First-principles data

1. CSi [P63mc, hexagonal], Mg_Si at the Si core of the basal-plane 30° Shockley partial dislocation, 4H polytype, Burgers vector 1/3⟨1-100⟩, line along ⟨11-20⟩, glide plane (0001), core structure: glide set, with its core atoms paired along the line, one defect per 12.3 Å of line: r2SCAN meta-GGA distance between magnesium and its closest atom in the bulk, charge -2 2.08 Å, net charge on the magnesium atom from Löwdin population analysis, for the bulk defect with total charge -2 1.58 e